Simulation summary

HSE06 run on ordered W0.5Mo0.5Se2, freestanding sheet, +1% biaxial strain in its plane finished: calculated band gap = 1.99 eV